- rhombohedral MgGe2 (R-3m): DFT (PBEsol) formation enthalpy -0.07 eV per atom
- CaSiOSe2 (P212121): DFT (PBEsol) B0 30 GPa
- orthorhombic Co5Ni3 (Cmmm), +2.25% strain along the [100] axis, no transverse cell relaxation: PBEsol+DMFT largest persistent d-electron local moment in the paramagnet 1.094 μB, maximum equal-time d-shell moment 1.704 μB, quasiparticle mass renormalization 2.763
- W2Se3Te (P3m1): DFT-LDA calculated band gap 0.84 eV
- Sr3Sc2O7 (I4/mmm), +1.5% biaxial strain in the (001) plane: LAK average DOS within approximately ±0.4 eV of the Fermi level 0.930 states/eV per atom
- tetragonal ordered Ti0.8Zr0.2Fe (P4/mmm), at p = 6 GPa: optB88-vdW calculated band gap 0.00 eV
- monoclinic Mn3Pt5 (P2/m), biaxial ε∥ = +1%, (001) plane: HISS average DOS within approximately ±0.4 eV of the Fermi level 0.331 states/eV per atom, maximum local spin moment 4.419 μB
- ZrCr3Al2C2 (P3m1): HSE06 hybrid DFT calculated band gap 0.00 eV